Task: estimate the HSE06-D3(BJ) on r2SCAN+rVV10 geometries result for a bilayer of WSSe (S-W-Se from the bottom) midway between AbA BcB and AbA CaC stacking (atomic planes listed from the bottom, A/B/C for anions and a/b/c for cations) (remark: not checked against measurements).
Answer: electrostatic potential of the top vacuum region relative to the bottom one 1446.5 mV